Simulation summary

| compound | space group | case | theory | remark | result |
|---|---|---|---|---|---|
| diffusion of the pair of substitutional W and a vacancy on Si sites along the (110) twin boundary in MnP-type NiSi | - | - | DFT-r2SCAN | not checked against measurements; a path might leave an antisite behind; may depend on the cell's width | energy barrier to migration along [001] 1.58 eV; energy barrier to migration along [1-10] 1.58 eV; excess migration barrier over bulk for the easiest direction 0.33 eV; migration barrier in the easiest direction minus the bulk's, plus the segregation energy -1.50 eV |
| a shorted capacitor of tetragonal (P4mm) KNbO3 (001) between V(001) electrodes | - | 17 cation planes thick, ending in KO, bcc V strained to fit the film, started as one domain, polarity named as it started, at the interface that the polarization points toward | r2SCAN+rVV10 | not checked against measurements; the electrode is strained by up to 5.8%; the film split into two opposed domains, so its polarization and field are only means | distance between the film's outermost cation plane and the first electrode plane 2.46 angstrom; buckling of the interfacial electrode plane 0.56 angstrom; electrode Bader charge (half nearest the interface) 3.11 e/nm²; mean Bader charge q$_{Bader}$ of the film's outermost O -1.22 e; max. height of film O above the film's terminating cation layer 0.42 angstrom |
| adsorbate-free GaSb(110) | - | neutral Se atom on Sb's site, A = 1.58 nm² per surface cell | r2SCAN+rVV10 | - | top-layer Se Bader charge -0.78 e; Se Bader charge, second atomic layer -0.80 e; QTAIM charge of the Se atom in the third atomic layer -0.78 e; q$_{Bader}$(Se), fourth atomic layer -0.78 e; Se Bader charge, sixth atomic layer -0.76 e |
| hydroxylated monoclinic (-111) HfO$_{2}$ with surface densities of 2.3 × 10¹⁴ cm⁻² terminal OH, 2.3 × 10¹⁴ cm⁻² bridging OH and 2.3 × 10¹⁴ cm⁻² H$_{2}$O | - | N atom (in C9H17N2Zr; bonded to 2 C and Zr; N-C 1.44 Å, N-Zr 2.08 Å) of the adsorbed product of the step O-H* + ZrCp(NMe2)3 → O-Zr(C5H5)(NMe2)2* + HNMe2, 0.76 nm⁻² coverage | r2SCAN ΔSCF on r2SCAN+rVV10 geometries | not checked against measurements; the product may have lower forms | N 1s BE shift relative to the average over 3 N atoms with 2 C and one Zr neighbor in free ZrCp(NMe2)3 molecules -0.51 eV; initial-state part of the N 1s shift (relative to N bonded to 2 C and Zr in gaseous ZrCp(NMe2)3, a mean over 3 such atoms) 0.38 eV; final-state (screening) part of the N 1s shift (relative to N bonded to 2 C and Zr in gaseous ZrCp(NMe2)3, a mean over 3 such atoms) -0.89 eV |
| monoclinic ZrO$_{2}$ | P2$_{1}$/c | nearest-neighbor Mg$_{Zr}$–Sc$_{Zr}$ pair, charge -1, atom: O with 1 O at 1.49 Å, 1 Mg at 2.05 Å and 1 Zr at 2.23 Å, 2.0 Å from the defect | HSE06 ΔSCF on r2SCAN geometries | such values missed their lab check | oxygen 1s core-electron binding energy minus its value at the same site in the defect-free lattice 2.13 eV; O 1s XPS chemical shift vs. the mean of all oxygen sites in the defect-free crystal 1.88 eV |
| TiTaN$_{2}$ | I4$_{1}$/amd | interstitial F diffusion, at the highest saddle for diffusion within the (001) plane, F next to 1 Ti and 1 Ta and 2 N, host N displaced off the lattice sites | DFT-r2SCAN | the real crystal is probably full of vacancies, unlike this ideal one; rough, from a coarse k-mesh | defect relaxation volume 14.8 Å³ |
| amorphous oxide of Ga and Zn in the atomic ratio 1:5 | - | O atom (bonded to 1 Ga and 3 Zn; 2.92 Å from the defect) at interstitial H (charge +1; as a hydroxyl; nearest metals Ga at 2.4 Å, Zn at 2.4 Å, Zn at 2.5 Å, Ga at 2.6 Å and Zn at 2.7 Å) | DFT-r2SCAN | such values missed their lab check; a learned potential made the glass | electric quadrupole coupling constant C_Q of the O-17 nucleus -2.19 MHz; electric-field-gradient (EFG) asymmetry η 0.39 |
| HCOO on the hfac-covered Ru(0001) surface (1.3 hfac nm⁻²) | - | 1.59 nm² cell, hfac: hexafluoroacetylacetonate | rev-vdW-DF2 | - | minimum adsorbate–surface O–Ru distance 2.10 angstrom; oxygen–carbon bond length in the adsorbate 1.27 angstrom; carbon–hydrogen bond length in the adsorbate 1.10 angstrom |